With r2SCAN with HSE06 band edges, we obtain for a Pt interstitial defect in fluorite CaF2 (best-case growth conditions for incorporation, μ_Pt = 0 eV with the elemental standard state as zero) (remark: a lower state may be missing; an unsure finite-size correction; not checked against measurements) a formation energy (charge +2, Fermi level at VBM) of -1.88 eV. Calculations on an Er substitutional on As in monoclinic As2Se3 (site 4e (3 × Se at mean 2.42 Å), chemical potentials Δμ(Er) = 0 eV and Δμ(As) = 0 eV referenced to the elements) with r2SCAN+rVV10 with HSE06 band edges (remark: a lower state may be missing; not converged with the cell's size; the guest's 4f shell is frozen; not checked against measurements) yield a formation energy (charge +2, Fermi level at VBM) of -4.38 eV, a formation energy (charge +1, Fermi level at VBM) of -3.86 eV, a formation energy (charge 0, Fermi level at VBM) of -3.76 eV and a ΔHf (EF = E_VBM + Eg/2) of -3.76 eV. Calculations on a Pb substitutional on Zr in zircon-type ZrSiO4 (under the most favourable growth conditions for the dopant, Δμ_Pb = -1.69 eV and Δμ_Zr = -9.29 eV relative to the elemental phases) with r2SCAN with HSE06 band edges (remark: not checked against measurements) yield a formation energy (charge 0, Fermi level at VBM) of 1.67 eV, a formation energy (charge -1, Fermi level at VBM) of 5.19 eV, a formation energy (charge -2, Fermi level at VBM) of 8.82 eV and a ΔHf (EF = E_VBM + Eg/2) of 1.67 eV. With r2SCAN with HSE06 band edges, we obtain for a Sr substitutional on Al in cubic Al8SbAs7 (space group F-43m, #216) (ordered alloy, 16e Wyckoff site, 4-fold As coordination, average bond length 2.48 Å, defect-favouring growth limit, μ_Sr = -2.28 eV and μ_Al = -0.48 eV referenced to the pure elements) (remark: not converged with the cell's size; not checked against measurements) a formation energy (charge 0, Fermi level at VBM) of 2.90 eV, a formation energy (charge -1, Fermi level at VBM) of 3.38 eV and a ΔHf (EF = E_VBM + Eg/2) of 2.56 eV. With r2SCAN with HSE06 band edges, we obtain for a Rh substitutional on Cu in cubic copper oxide (Cu2O) (space group Pn-3m, #224) (under the most favourable growth conditions for the dopant, Δμ_Rh = -0.08 eV and Δμ_Cu = 0 eV relative to the elemental phases) (remark: the defect may not keep this charge in a larger cell; not checked against measurements) a formation energy (charge +2, Fermi level at VBM) of 1.07 eV and a formation energy (charge -2, Fermi level at VBM) of 5.35 eV. Calculations on Sr on Hf's site in HfZrO4 (space group Cmmm) (in the growth that favours it most, with chemical potentials relative to the elements of -5.72 eV for Sr and -9.21 eV for Hf) with r2SCAN with HSE06 band edges + a polaron self-interaction correction (remark: the host itself is unstable; the chemical potentials are unsure; not checked against measurements) yield a formation energy (charge -1, Fermi level at VBM) of 5.35 eV. Calculations on a Fe substitutional on Al in cubic indium aluminum phosphide (InAl3P4) (space group P-43m, #215) (alloy with ordered site occupancies, growth conditions best suited to forming the defect, μ_Fe − μ_Fe(elemental) = -0.14 eV, μ_Al − μ_Al(elemental) = -0.74 eV) with r2SCAN with HSE06 band edges (remark: not checked against measurements) yield a formation energy (charge 0, Fermi level at VBM) of 1.49 eV, a formation energy (charge -1, Fermi level at VBM) of 2.82 eV, a formation energy (charge -2, Fermi level at VBM) of 5.40 eV and a ΔHf (EF = E_VBM + Eg/2) of 1.49 eV. With r2SCAN with HSE06 band edges, we obtain for a Bi substitutional on Mg in rutile MgF2 (space group P4_2/mnm, #136) (under the most favourable growth conditions for the dopant, Δμ_Bi = 0 eV and Δμ_Mg = -4.55 eV relative to the elemental phases) (remark: the defect may not keep this charge in a larger cell; an unsure finite-size correction; not checked against measurements) a formation energy (charge +3, Fermi level at VBM) of -3.65 eV and a formation energy (charge -4, Fermi level at VBM) of 39.52 eV. With HSE06, we obtain for a Pt substitutional on La in cubic La2O3 (space group Ia-3, #206) (substitutional on Wyckoff site 24d with 6 oxygen atoms around it at a mean 2.45 Å, each species in equilibrium with its pure element) (remark: a hybrid suits this metal reservoir poorly; not checked against measurements) a formation energy (charge -1, Fermi level at VBM) of 11.24 eV and a formation energy (charge -3, Fermi level at VBM) of 17.23 eV. Calculations on an I substitutional on S in wurtzite CdS (space group P6_3mc, #186) (under the most favourable growth conditions for the dopant, Δμ_I = -1.06 eV and Δμ_S = -1.57 eV relative to the elemental phases) with r2SCAN+rVV10 with HSE06 band edges + a hydrogenic model with r2SCAN's band mass (remark: not converged with the cell's size; not checked against measurements) yield a formation energy (charge 0, Fermi level at VBM) of 0.85 eV. Calculations on a Pt interstitial defect in ferroelectric LiNbO3 (μi = μi(pure element) for every species) with HSE06 (remark: a lower state may be missing; an unsure finite-size correction; the guest may have taken a host atom's site; a hybrid suits this metal reservoir poorly; not checked against measurements) yield a formation energy (charge +6, Fermi level at VBM) of -9.78 eV. With r2SCAN+rVV10 with HSE06 band edges, we obtain for a N substitutional on Te in zinc-blende CdTe (under the most favourable growth conditions for the dopant, Δμ_N = -1.03 eV and Δμ_Te = -1.03 eV relative to the elemental phases) (remark: not checked against measurements) a formation energy (charge +1, Fermi level at VBM) of 4.23 eV, a formation energy (charge -1, Fermi level at VBM) of 3.75 eV and a ΔHf (EF = E_VBM + Eg/2) of 2.96 eV. Calculations on Ni on Cd's site in Mg3CdTe4 (space group P-43m) (an ordered alloy, in the growth that favours it most, with chemical potentials relative to the elements of -0.01 eV for Ni and -0.63 eV for Cd) with r2SCAN+rVV10 with HSE06 band edges (remark: not checked against measurements) yield a formation energy (charge +1, Fermi level at VBM) of 0.67 eV, a formation energy (charge 0, Fermi level at VBM) of 0.99 eV, a formation energy (charge -1, Fermi level at VBM) of 2.83 eV, a formation energy (charge -2, Fermi level at VBM) of 6.11 eV and a ΔHf (EF = E_VBM + Eg/2) of 0.99 eV. With r2SCAN with HSE06 band edges, we obtain for a Sr substitutional on Mg in cubic magnesium zinc selenide (MgZn3Se4) (space group P-43m, #215) (alloy with ordered site occupancies, growth conditions best suited to forming the defect, μ_Sr − μ_Sr(elemental) = -3.01 eV, μ_Mg − μ_Mg(elemental) = -1.24 eV) (remark: not converged with the cell's size; not checked against measurements) a formation energy (charge +2, Fermi level at VBM) of 1.71 eV, a formation energy (charge +1, Fermi level at VBM) of 1.59 eV, a formation energy (charge 0, Fermi level at VBM) of 1.65 eV and a ΔHf (EF = E_VBM + Eg/2) of 1.65 eV. With r2SCAN with HSE06 band edges, we obtain for a H substitutional on As in luzonite-type Ga3AlAs4 (alloy with ordered site occupancies, growth conditions best suited to forming the defect, μ_H − μ_H(elemental) = -0.71 eV, μ_As − μ_As(elemental) = -0.9 eV) (remark: not checked against measurements) a formation energy (charge +2, Fermi level at VBM) of 1.96 eV, a formation energy (charge +1, Fermi level at VBM) of 2.80 eV, a formation energy (charge 0, Fermi level at VBM) of 3.21 eV, a formation energy (charge -1, Fermi level at VBM) of 4.36 eV, a formation energy (charge -2, Fermi level at VBM) of 5.50 eV and a ΔHf (EF = E_VBM + Eg/2) of 3.21 eV. Calculations on an In substitutional on Ge in triclinic Ge4Se3S (space group P-1, #2) (ordered-alloy host, defect on the 2i Wyckoff position with 1 S and 2 Se neighbours (mean distance 2.53 Å), growth extreme that favours the defect, μ_In − μ_In(elemental) = -1.13 eV, μ_Ge − μ_Ge(elemental) = 0 eV) with r2SCAN+rVV10 with HSE06 band edges (remark: not checked against measurements) yield a formation energy (charge 0, Fermi level at VBM) of 0.91 eV, a formation energy (charge -1, Fermi level at VBM) of 1.40 eV and a ΔHf (EF = E_VBM + Eg/2) of 0.68 eV.